First-principles data

At the binary-encounter-Bethe (BEB) theory on G0W0 levels//ωB97X-D3(BJ) level, gaseous HCOF (name: formyl fluoride) (remark: not checked against measurements) shows a rate coefficient for ionization by electron impact (Maxwell–Boltzmann distribution, k_BT_e = 2 eV) of 2e-17 m³/s, a rate coefficient for ionization by electron impact (Maxwell–Boltzmann distribution, k_BT_e = 3 eV) of 2.7e-16 m³/s, a rate coefficient for ionization by electron impact (Maxwell–Boltzmann distribution, k_BT_e = 5 eV) of 2.7e-15 m³/s and a rate coefficient for ionization by electron impact (Maxwell–Boltzmann distribution, k_BT_e = 10 eV) of 2e-14 m³/s.
At the binary-encounter-Bethe (BEB) theory on G0W0 levels//ωB97X-D3(BJ) level, gaseous SiCl2(C2H4) (name: dichloro(ethylene)silicon) (remark: not checked against measurements) shows a rate coefficient for ionization by electron impact (Maxwell–Boltzmann distribution, k_BT_e = 2 eV) of 3.3e-16 m³/s, a rate coefficient for ionization by electron impact (Maxwell–Boltzmann distribution, k_BT_e = 3 eV) of 2.9e-15 m³/s, a rate coefficient for ionization by electron impact (Maxwell–Boltzmann distribution, k_BT_e = 5 eV) of 2e-14 m³/s and a rate coefficient for ionization by electron impact (Maxwell–Boltzmann distribution, k_BT_e = 10 eV) of 1.1e-13 m³/s.
According to binary-encounter-Bethe (BEB) theory on G0W0 levels//ωB97X-D3(BJ), gaseous GeMe2(vinyl) (name: dimethyl(vinyl)germanium) (remark: not checked against measurements) has a rate coefficient for ionization by electron impact (Maxwell–Boltzmann distribution, k_BT_e = 2 eV) of 7.8e-16 m³/s, a rate coefficient for ionization by electron impact (Maxwell–Boltzmann distribution, k_BT_e = 3 eV) of 4.8e-15 m³/s, a rate coefficient for ionization by electron impact (Maxwell–Boltzmann distribution, k_BT_e = 5 eV) of 2.6e-14 m³/s and a rate coefficient for ionization by electron impact (Maxwell–Boltzmann distribution, k_BT_e = 10 eV) of 1.2e-13 m³/s.
According to binary-encounter-Bethe (BEB) theory on G0W0 levels//ωB97X-D3(BJ), gaseous La(iPrCp) (name: (isopropylcyclopentadienyl)lanthanum) (remark: not checked against measurements; a ground state's spin is unsure; spin-contaminated) has a rate coefficient for ionization by electron impact (Maxwell–Boltzmann distribution, k_BT_e = 2 eV) of 9.1e-15 m³/s, a rate coefficient for ionization by electron impact (Maxwell–Boltzmann distribution, k_BT_e = 3 eV) of 3e-14 m³/s, a rate coefficient for ionization by electron impact (Maxwell–Boltzmann distribution, k_BT_e = 5 eV) of 9.4e-14 m³/s and a rate coefficient for ionization by electron impact (Maxwell–Boltzmann distribution, k_BT_e = 10 eV) of 3e-13 m³/s.
At the binary-encounter-Bethe (BEB) theory on G0W0 levels//ωB97X-D3(BJ) level, gaseous Y(iPr)Cl2 (name: dichloro(isopropyl)yttrium) (remark: not checked against measurements) shows a rate coefficient for ionization by electron impact (Maxwell–Boltzmann distribution, k_BT_e = 2 eV) of 6.7e-16 m³/s, a rate coefficient for ionization by electron impact (Maxwell–Boltzmann distribution, k_BT_e = 3 eV) of 5.1e-15 m³/s, a rate coefficient for ionization by electron impact (Maxwell–Boltzmann distribution, k_BT_e = 5 eV) of 3.2e-14 m³/s and a rate coefficient for ionization by electron impact (Maxwell–Boltzmann distribution, k_BT_e = 10 eV) of 1.6e-13 m³/s.
According to binary-encounter-Bethe (BEB) theory on G0W0 levels//ωB97X-D3(BJ), gaseous Y(vinyl)Cl2 (name: dichloro(vinyl)yttrium) (remark: not checked against measurements) has a rate coefficient for ionization by electron impact (Maxwell–Boltzmann distribution, k_BT_e = 2 eV) of 4.4e-16 m³/s, a rate coefficient for ionization by electron impact (Maxwell–Boltzmann distribution, k_BT_e = 3 eV) of 3.8e-15 m³/s, a rate coefficient for ionization by electron impact (Maxwell–Boltzmann distribution, k_BT_e = 5 eV) of 2.5e-14 m³/s and a rate coefficient for ionization by electron impact (Maxwell–Boltzmann distribution, k_BT_e = 10 eV) of 1.2e-13 m³/s.
At the binary-encounter-Bethe (BEB) theory on G0W0 levels//ωB97X-D3(BJ) level, gaseous Si(nBu)Cl2 (name: butyldichlorosilicon) (remark: not checked against measurements) shows a rate coefficient for ionization by electron impact (Maxwell–Boltzmann distribution, k_BT_e = 2 eV) of 4.9e-16 m³/s, a rate coefficient for ionization by electron impact (Maxwell–Boltzmann distribution, k_BT_e = 3 eV) of 4.1e-15 m³/s, a rate coefficient for ionization by electron impact (Maxwell–Boltzmann distribution, k_BT_e = 5 eV) of 2.8e-14 m³/s and a rate coefficient for ionization by electron impact (Maxwell–Boltzmann distribution, k_BT_e = 10 eV) of 1.5e-13 m³/s.
According to binary-encounter-Bethe (BEB) theory on G0W0 levels//ωB97X-D3(BJ), gaseous As(NH2)3 (name: triaminoarsine) (remark: not checked against measurements) has a rate coefficient for ionization by electron impact (Maxwell–Boltzmann distribution, k_BT_e = 2 eV) of 4.8e-16 m³/s, a rate coefficient for ionization by electron impact (Maxwell–Boltzmann distribution, k_BT_e = 3 eV) of 3.4e-15 m³/s, a rate coefficient for ionization by electron impact (Maxwell–Boltzmann distribution, k_BT_e = 5 eV) of 1.9e-14 m³/s and a rate coefficient for ionization by electron impact (Maxwell–Boltzmann distribution, k_BT_e = 10 eV) of 9.3e-14 m³/s.
According to binary-encounter-Bethe (BEB) theory on G0W0 levels//ωB97X-D3(BJ), gaseous Ru(dmbd)(CO)3 (name: tricarbonyl(2,3-dimethylbutadiene)ruthenium) (remark: not checked against measurements) has a rate coefficient for ionization by electron impact (Maxwell–Boltzmann distribution, k_BT_e = 2 eV) of 1e-15 m³/s, a rate coefficient for ionization by electron impact (Maxwell–Boltzmann distribution, k_BT_e = 3 eV) of 7.2e-15 m³/s, a rate coefficient for ionization by electron impact (Maxwell–Boltzmann distribution, k_BT_e = 5 eV) of 4.2e-14 m³/s and a rate coefficient for ionization by electron impact (Maxwell–Boltzmann distribution, k_BT_e = 10 eV) of 2.1e-13 m³/s.
At the binary-encounter-Bethe (BEB) theory on G0W0 levels//ωB97X-D3(BJ) level, gaseous RhS2 (name: rhodium disulfide) (remark: not checked against measurements; a ground state's spin is unsure; a species has a lower, rearranged form) shows a rate coefficient for ionization by electron impact (Maxwell–Boltzmann distribution, k_BT_e = 2 eV) of 7.4e-16 m³/s, a rate coefficient for ionization by electron impact (Maxwell–Boltzmann distribution, k_BT_e = 3 eV) of 5e-15 m³/s, a rate coefficient for ionization by electron impact (Maxwell–Boltzmann distribution, k_BT_e = 5 eV) of 2.7e-14 m³/s and a rate coefficient for ionization by electron impact (Maxwell–Boltzmann distribution, k_BT_e = 10 eV) of 1.2e-13 m³/s.
At the binary-encounter-Bethe (BEB) theory on G0W0 levels//ωB97X-D3(BJ) level, gaseous MoH6 (name: molybdenum hexahydride) (remark: not checked against measurements) shows a rate coefficient for ionization by electron impact (Maxwell–Boltzmann distribution, k_BT_e = 2 eV) of 2.6e-16 m³/s, a rate coefficient for ionization by electron impact (Maxwell–Boltzmann distribution, k_BT_e = 3 eV) of 2.3e-15 m³/s, a rate coefficient for ionization by electron impact (Maxwell–Boltzmann distribution, k_BT_e = 5 eV) of 1.5e-14 m³/s and a rate coefficient for ionization by electron impact (Maxwell–Boltzmann distribution, k_BT_e = 10 eV) of 7.2e-14 m³/s.
At the binary-encounter-Bethe (BEB) theory on G0W0 levels//ωB97X-D3(BJ) level, gaseous AlPhCl2 (name: dichloro(phenyl)aluminium) (remark: not checked against measurements) shows a rate coefficient for ionization by electron impact (Maxwell–Boltzmann distribution, k_BT_e = 2 eV) of 5.9e-16 m³/s, a rate coefficient for ionization by electron impact (Maxwell–Boltzmann distribution, k_BT_e = 3 eV) of 4.9e-15 m³/s, a rate coefficient for ionization by electron impact (Maxwell–Boltzmann distribution, k_BT_e = 5 eV) of 3.2e-14 m³/s and a rate coefficient for ionization by electron impact (Maxwell–Boltzmann distribution, k_BT_e = 10 eV) of 1.7e-13 m³/s.
According to binary-encounter-Bethe (BEB) theory on G0W0 levels//ωB97X-D3(BJ), gaseous Al(NMe3) (name: (trimethylamine)aluminium) (remark: not checked against measurements) has a rate coefficient for ionization by electron impact (Maxwell–Boltzmann distribution, k_BT_e = 2 eV) of 5.7e-15 m³/s, a rate coefficient for ionization by electron impact (Maxwell–Boltzmann distribution, k_BT_e = 3 eV) of 1.8e-14 m³/s, a rate coefficient for ionization by electron impact (Maxwell–Boltzmann distribution, k_BT_e = 5 eV) of 5.6e-14 m³/s and a rate coefficient for ionization by electron impact (Maxwell–Boltzmann distribution, k_BT_e = 10 eV) of 1.7e-13 m³/s.
At the binary-encounter-Bethe (BEB) theory on Hartree-Fock orbitals with an ωB97M-V threshold level, gaseous NbPhF4 (name: tetrafluoro(phenyl)niobium) (remark: not checked against measurements) shows a rate coefficient for ionization by electron impact (Maxwell–Boltzmann distribution, k_BT_e = 2 eV) of 3.1e-16 m³/s, a rate coefficient for ionization by electron impact (Maxwell–Boltzmann distribution, k_BT_e = 3 eV) of 2.5e-15 m³/s, a rate coefficient for ionization by electron impact (Maxwell–Boltzmann distribution, k_BT_e = 5 eV) of 1.7e-14 m³/s and a rate coefficient for ionization by electron impact (Maxwell–Boltzmann distribution, k_BT_e = 10 eV) of 1e-13 m³/s.
At the binary-encounter-Bethe (BEB) theory on G0W0 levels//ωB97X-D3(BJ) level, gaseous PH2(vinyl) (name: vinylphosphine) (remark: not checked against measurements) shows a rate coefficient for ionization by electron impact (Maxwell–Boltzmann distribution, k_BT_e = 2 eV) of 3e-16 m³/s, a rate coefficient for ionization by electron impact (Maxwell–Boltzmann distribution, k_BT_e = 3 eV) of 2.4e-15 m³/s, a rate coefficient for ionization by electron impact (Maxwell–Boltzmann distribution, k_BT_e = 5 eV) of 1.5e-14 m³/s and a rate coefficient for ionization by electron impact (Maxwell–Boltzmann distribution, k_BT_e = 10 eV) of 7.4e-14 m³/s.
According to binary-encounter-Bethe (BEB) theory on G0W0 levels//ωB97X-D3(BJ), gaseous SI2 (name: sulfur diiodide) (remark: not checked against measurements) has a rate coefficient for ionization by electron impact (Maxwell–Boltzmann distribution, k_BT_e = 2 eV) of 8.5e-16 m³/s, a rate coefficient for ionization by electron impact (Maxwell–Boltzmann distribution, k_BT_e = 3 eV) of 5.9e-15 m³/s, a rate coefficient for ionization by electron impact (Maxwell–Boltzmann distribution, k_BT_e = 5 eV) of 3.2e-14 m³/s and a rate coefficient for ionization by electron impact (Maxwell–Boltzmann distribution, k_BT_e = 10 eV) of 1.4e-13 m³/s.
According to binary-encounter-Bethe (BEB) theory on G0W0 levels//ωB97X-D3(BJ), gaseous GaHCl (name: chlorohydridogallium) (remark: not checked against measurements) has a rate coefficient for ionization by electron impact (Maxwell–Boltzmann distribution, k_BT_e = 2 eV) of 2.8e-16 m³/s, a rate coefficient for ionization by electron impact (Maxwell–Boltzmann distribution, k_BT_e = 3 eV) of 2.1e-15 m³/s, a rate coefficient for ionization by electron impact (Maxwell–Boltzmann distribution, k_BT_e = 5 eV) of 1.2e-14 m³/s and a rate coefficient for ionization by electron impact (Maxwell–Boltzmann distribution, k_BT_e = 10 eV) of 5.7e-14 m³/s.
At the binary-encounter-Bethe (BEB) theory on G0W0 levels//ωB97X-D3(BJ) level, gaseous SnF3 (name: tin trifluoride) (remark: not checked against measurements) shows a rate coefficient for ionization by electron impact (Maxwell–Boltzmann distribution, k_BT_e = 2 eV) of 3.8e-17 m³/s, a rate coefficient for ionization by electron impact (Maxwell–Boltzmann distribution, k_BT_e = 3 eV) of 4.9e-16 m³/s, a rate coefficient for ionization by electron impact (Maxwell–Boltzmann distribution, k_BT_e = 5 eV) of 4.8e-15 m³/s and a rate coefficient for ionization by electron impact (Maxwell–Boltzmann distribution, k_BT_e = 10 eV) of 3.3e-14 m³/s.
According to binary-encounter-Bethe (BEB) theory on G0W0 levels//ωB97X-D3(BJ), gaseous GeH4 (name: germane) (remark: not checked against measurements) has a rate coefficient for ionization by electron impact (Maxwell–Boltzmann distribution, k_BT_e = 2 eV) of 9.5e-17 m³/s, a rate coefficient for ionization by electron impact (Maxwell–Boltzmann distribution, k_BT_e = 3 eV) of 1e-15 m³/s, a rate coefficient for ionization by electron impact (Maxwell–Boltzmann distribution, k_BT_e = 5 eV) of 7.6e-15 m³/s and a rate coefficient for ionization by electron impact (Maxwell–Boltzmann distribution, k_BT_e = 10 eV) of 4e-14 m³/s.
At the binary-encounter-Bethe (BEB) theory on G0W0 levels//ωB97X-D3(BJ) level, gaseous CdMe (name: methylcadmium) (remark: not checked against measurements) shows a rate coefficient for ionization by electron impact (Maxwell–Boltzmann distribution, k_BT_e = 2 eV) of 7.4e-16 m³/s, a rate coefficient for ionization by electron impact (Maxwell–Boltzmann distribution, k_BT_e = 3 eV) of 3.7e-15 m³/s, a rate coefficient for ionization by electron impact (Maxwell–Boltzmann distribution, k_BT_e = 5 eV) of 1.7e-14 m³/s and a rate coefficient for ionization by electron impact (Maxwell–Boltzmann distribution, k_BT_e = 10 eV) of 7e-14 m³/s.
According to binary-encounter-Bethe (BEB) theory on G0W0 levels//ωB97X-D3(BJ), gaseous GeH(NH2)2 (name: diamidohydridogermanium) (remark: not checked against measurements) has a rate coefficient for ionization by electron impact (Maxwell–Boltzmann distribution, k_BT_e = 2 eV) of 5.4e-16 m³/s, a rate coefficient for ionization by electron impact (Maxwell–Boltzmann distribution, k_BT_e = 3 eV) of 3.3e-15 m³/s, a rate coefficient for ionization by electron impact (Maxwell–Boltzmann distribution, k_BT_e = 5 eV) of 1.7e-14 m³/s and a rate coefficient for ionization by electron impact (Maxwell–Boltzmann distribution, k_BT_e = 10 eV) of 7.8e-14 m³/s.
According to binary-encounter-Bethe (BEB) theory on G0W0 levels//ωB97X-D3(BJ), gaseous ClNO2 (name: nitryl chloride) (remark: not checked against measurements) has a rate coefficient for ionization by electron impact (Maxwell–Boltzmann distribution, k_BT_e = 2 eV) of 6.7e-17 m³/s, a rate coefficient for ionization by electron impact (Maxwell–Boltzmann distribution, k_BT_e = 3 eV) of 7.8e-16 m³/s, a rate coefficient for ionization by electron impact (Maxwell–Boltzmann distribution, k_BT_e = 5 eV) of 6.6e-15 m³/s and a rate coefficient for ionization by electron impact (Maxwell–Boltzmann distribution, k_BT_e = 10 eV) of 4.2e-14 m³/s.
According to binary-encounter-Bethe (BEB) theory on G0W0 levels//ωB97X-D3(BJ), gaseous CdF (name: cadmium monofluoride) (remark: not checked against measurements) has a rate coefficient for ionization by electron impact (Maxwell–Boltzmann distribution, k_BT_e = 2 eV) of 1.8e-16 m³/s, a rate coefficient for ionization by electron impact (Maxwell–Boltzmann distribution, k_BT_e = 3 eV) of 1.3e-15 m³/s, a rate coefficient for ionization by electron impact (Maxwell–Boltzmann distribution, k_BT_e = 5 eV) of 7.5e-15 m³/s and a rate coefficient for ionization by electron impact (Maxwell–Boltzmann distribution, k_BT_e = 10 eV) of 3.8e-14 m³/s.
According to binary-encounter-Bethe (BEB) theory on Hartree-Fock orbitals with an ωB97M-V threshold, gaseous SeO3 (name: selenium trioxide) (remark: not checked against measurements) has a rate coefficient for ionization by electron impact (Maxwell–Boltzmann distribution, k_BT_e = 2 eV) of 2.4e-17 m³/s, a rate coefficient for ionization by electron impact (Maxwell–Boltzmann distribution, k_BT_e = 3 eV) of 3.6e-16 m³/s, a rate coefficient for ionization by electron impact (Maxwell–Boltzmann distribution, k_BT_e = 5 eV) of 3.8e-15 m³/s and a rate coefficient for ionization by electron impact (Maxwell–Boltzmann distribution, k_BT_e = 10 eV) of 2.9e-14 m³/s.